Calculated properties

Q: What does DFT (PBEsol) give for Li₄Zn₂SiGeS₈ (C2)?
A: The median ħω of optical transitions is 6.404 eV and the ΔE_mix vs. I-4 Li₂ZnSiS₄ and I-4 Li₂ZnGeS₄ is 0.531 meV per atom.

Q: What does HSEsol give for BaTeS₃ (Pnma)?
A: The median ħω of optical transitions is 5.219 eV.

Task: estimate the r2SCAN meta-GGA result for LaAgSe₂O₈ (P-3m1).
Answer: median ħω of optical transitions 9.255 eV

Q: What does DFT-LDA give for Ga₂B₃P₅ (Cm)?
A: The median ħω of optical transitions is 4.939 eV.

Task: estimate the TPSSh result for BaSrLa₂Cu₂S₆ (Amm2).
Answer: median ħω of optical transitions 6.516 eV

Task: estimate the r2SCAN meta-GGA result for KNaCdPbS₄ (C2).
Answer: median ħω of optical transitions 5.504 eV

Q: What does M11 give for Cs₂LiAgCl₄ (P4mm)?
A: The median ħω of optical transitions is 16.95 eV.

Task: estimate the DFT (PBEsol) result for a neutral O vacancy (next to 2 In and 1 Ta) in InTaO4 (I41md) (24-atom cell).
Answer: median ħω of optical transitions 5.814 eV